amorphous SiO2 with a free OH density of 1.4 nm⁻², etch step (*O)2SiF2 + H2O(g) → (*O)SiF2(OH) + *OH (H2O breaking the Si-O back bond; once the site has reacted with 1 HF), reacting Si: initial d(Si-F) = 1.58, 1.58 Å, d(Si-O) = 1.59, 1.61 Å, 1.61 Å bond broken, 1.45 nm² supercell by transition-state theory on RPBE//r²SCAN+rVV10 (remark: r2SCAN+rVV10 missed its lab check on barriers; one patch of a glass that a learned potential made; one site of one small amorphous model; the surface is metastable, as it has a lower form) -> decadic logarithm of the barrier-crossing frequency per vacant site in s⁻¹ from the gas at 1 Torr and 25 °C -23.4, decadic logarithm of the barrier-crossing frequency per vacant site in s⁻¹ from the gas at 1 Torr and 250 °C -12.7, decadic logarithm of the barrier-crossing frequency per vacant site in s⁻¹ from the gas at 1 Torr and 600 °C -6.8